Simulation summary

- ZrTi4N5 [Immm]: DFT-PBE density of states within about 0.2 eV of the Fermi level 0.401 states/eV per atom
- ordered SrPd2AsSb0.5P0.5 [P4mm], ε_biax = +0.8% in the (100) plane: rSCAN density of states within about 0.2 eV of the Fermi level 0.416 states/eV per atom
- face-centered tetragonal indium: r2SCAN+D3(BJ) density of states within about 0.2 eV of the Fermi level 0.410 states/eV per atom, mean Fermi velocity 16.22 10⁵ m/s
- Ag4NCl [P-6m2], on the lattice of Na4NCl: vdW-DF density of states within about 0.2 eV of the Fermi level 0.260 states/eV per atom
- Fe2PtPd [P4/mmm], ε_biax = -2% in the (100) plane: DFT-PBE density of states within about 0.2 eV of the Fermi level 0.613 states/eV per atom, mean Fermi velocity 4.244 10⁵ m/s, spin polarisation near the Fermi level -49.36 %, largest spin moment on one atom 2.894 μB, energy relative to the unstrained cell 8.478 meV/atom, mean in-plane stress, positive in tension -5.232 GPa
- Li2Y [Fd-3m]: DFT-PBEsol density of states within about 0.2 eV of the Fermi level 0.904 states/eV per atom
- PtIn2 [Fm-3m]: DFT-r2SCAN density of states within about 0.2 eV of the Fermi level 0.362 states/eV per atom, mean Fermi velocity 11.99 10⁵ m/s
- GaBAsSb [P3m1]: DFT-PBE density of states within about 0.2 eV of the Fermi level 0.376 states/eV per atom, mean Fermi velocity 8.855 10⁵ m/s
- NbLi [Pmma]: DFT-PBEsol density of states within about 0.2 eV of the Fermi level 0.840 states/eV per atom, mean Fermi velocity 3.874 10⁵ m/s
- NiAgPt2 [R-3m], lattice parameters set to NiAgCu2 values: DFT-PBEsol (remark: doubtful) density of states within about 0.2 eV of the Fermi level 1.023 states/eV per atom
- NbCrN2 [Pmm2]: WC density of states within about 0.2 eV of the Fermi level 0.457 states/eV per atom, mean Fermi velocity 2.698 10⁵ m/s
- MgRuP2 [R3m], at 2 GPa: DFT-PBE density of states within about 0.2 eV of the Fermi level 0.851 states/eV per atom, mean Fermi velocity 3.434 10⁵ m/s
- PtAgCuAl [Pmmm], +2.4% uniaxial strain along [001]: DFT-PBE density of states within about 0.2 eV of the Fermi level 0.376 states/eV per atom, energy relative to the unstrained cell 3.346 meV/atom, uniaxial stress, positive in tension 2.946 GPa
- MnFeGe [P6_3/mmc]: DFT (LDA) density of states within about 0.2 eV of the Fermi level 0.810 states/eV per atom, spin polarisation near the Fermi level 3.80 %, largest spin moment on one atom 2.590 μB
- platinum [Fm-3m]: WC density of states within about 0.2 eV of the Fermi level 1.837 states/eV per atom, mean Fermi velocity 4.165 10⁵ m/s
- NaMgNdHg [F-43m], uniaxially strained by +1% along [001]: DFT-PBEsol (remark: not the ground state) density of states within about 0.2 eV of the Fermi level 2.364 states/eV per atom, mean Fermi velocity 1.230 10⁵ m/s, spin polarisation near the Fermi level 58.32 %, largest spin moment on one atom 3.288 μB, energy relative to the unstrained cell 0.103 meV/atom, uniaxial stress, positive in tension 0.145 GPa
- Fe2PtNi [Pmm2], -1.5% biaxial strain in the (010) plane, other dimensions held: DFT (LDA) density of states within about 0.2 eV of the Fermi level 0.941 states/eV per atom, mean Fermi velocity 2.786 10⁵ m/s, spin polarisation near the Fermi level -14.80 %, largest spin moment on one atom 2.522 μB, energy relative to the unstrained cell 9.995 meV/atom, mean in-plane stress, positive in tension -9.534 GPa
- Na4PNF2 [P3m1], at 6 GPa: DFT (LDA) density of states within about 0.2 eV of the Fermi level 0.154 states/eV per atom
- TiPdS4 [P2/m], lattice parameters set to HfPdS4 values: WC (remark: doubtful) density of states within about 0.2 eV of the Fermi level 0.227 states/eV per atom
- Ge2C [P-3m1]: DFT-PBE density of states within about 0.2 eV of the Fermi level 0.248 states/eV per atom
- CoPtNi2Si4 [Pm], ε_biax = +2.4% in the (001) plane: DFT (LDA) density of states within about 0.2 eV of the Fermi level 0.280 states/eV per atom, energy relative to the unstrained cell 14.08 meV/atom, mean in-plane stress, positive in tension 7.308 GPa
- TiMoN2 [P-3m1]: vdW-DF2 density of states within about 0.2 eV of the Fermi level 0.394 states/eV per atom, mean Fermi velocity 3.196 10⁵ m/s
- YAg2P2 [I4/mmm], lattice parameters set to YNi2P2 values: DFT-PBEsol density of states within about 0.2 eV of the Fermi level 0.349 states/eV per atom
- barium monosilicide [Cmcm]: rSCAN density of states within about 0.2 eV of the Fermi level 0.252 states/eV per atom, mean Fermi velocity 3.245 10⁵ m/s
- C15 TaCo2 [Fd-3m]: DFT-PBEsol density of states within about 0.2 eV of the Fermi level 1.431 states/eV per atom, spin polarisation near the Fermi level -22.77 %, largest spin moment on one atom 0.373 μB
- ordered Ta0.5Nb0.5N [C2/m], at 1.5 GPa: DFT-PBEsol density of states within about 0.2 eV of the Fermi level 0.322 states/eV per atom
- L12 MnZn3 [Pm-3m]: DFT (LDA) (remark: not the ground state) density of states within about 0.2 eV of the Fermi level 0.462 states/eV per atom, mean Fermi velocity 4.022 10⁵ m/s, spin polarisation near the Fermi level 13.84 %, largest spin moment on one atom 1.828 μB [observed: MnZn3 (α): ordered moment 2.5 μB (for Mn, neutron diffraction)]
- NaSn2As2 [R-3m], ε_biax = +1.5% in the (0001) plane: LAK density of states within about 0.2 eV of the Fermi level 0.300 states/eV per atom
- YCI, atomically thin sheet, both in-plane lattice constants changed by +1.2%: revPBE density of states within about 0.2 eV of the Fermi level 0.298 states/eV per atom
- PdGa2Si2 [P-3m1]: DFT (LDA) density of states within about 0.2 eV of the Fermi level 0.265 states/eV per atom
- body-centered cubic niobium: DFT (LDA) density of states within about 0.2 eV of the Fermi level 1.551 states/eV per atom, mean Fermi velocity 5.519 10⁵ m/s
- ZrSnSe4, atomically thin sheet, both in-plane lattice constants changed by +2.4%: DFT-PBEsol density of states within about 0.2 eV of the Fermi level 0.215 states/eV per atom, energy relative to the unstrained cell 9.821 meV/atom, mean in-plane stress, positive in tension 1.522 N/m